DFT results

Crystal; Case; Method; Remark; Binding energy of the Co 2p3/2 photoemission line (zero at the Fermi level, calibrated using one measured line) [eV]
pristine Co(0001); "surface Co atom (bonded to 9 Co, and to C and Al of the adsorbate; 0.1 Å above the adsorbate-free surface's top heavy atom) beside intact adsorbed AlEt3, coverage = 1.19/nm2"; PBEsol ΔSCF on r²SCAN+rVV10 geometries; "its lab check passed, but had no case like this; partly dissociated, with a bond stretched by over 18%; its calibration, in a metal, may not carry over; at best metastable, as a reacted form is lower; about the mean of a spin-split line"; 778.33